Computed values

Ba3Y4O9 (#146); DFT-HSE06; total magnetic moment per atom: 0.00 μ_B/atom
AcN (Fm-3m); DFT-HSE06; total magnetic moment per atom: 0.00 μ_B/atom
distrontium cuprate (#71); Boltzmann equation in the hybrid HSE06; off-diagonal fraction κOD/κL at 300 K from phonon Boltzmann transport at the HSE06 level: 3.56 %; mean relative phonon linewidth at 300 K (HSE06): 2.3 %
BaBi2O4 (C2/m); HSEsol; ΔEf: -1.72 eV/atom